crystal	case	functional	calculated band gap [eV]
Ca2In2S5	sheet, two layers, parallel, S over a deeper S	HSE06+D3	1.79